First-principles data

Task: estimate the r2SCAN result for ScZrSn (P4/nmm, #129).
Answer: shear modulus 45 GPa and Young's modulus 117 GPa

Task: estimate the r2SCAN result for Fe2Rh2Ga (R-3m).
Answer: shear modulus 76 GPa and Young's modulus 203 GPa

Q: What does r2SCAN give for hcp Zn (P63/mmc)?
A: The shear modulus is 45 GPa and the Young's modulus is 113 GPa.
When it is measured, the shear modulus is 36 GPa (hcp, polycrystal) and the Young's modulus is 97 GPa (hcp, commercial purity).

Task: estimate the PBEsol result for Zr8N5 (P-4m2).
Answer: shear modulus 94 GPa and Young's modulus 242 GPa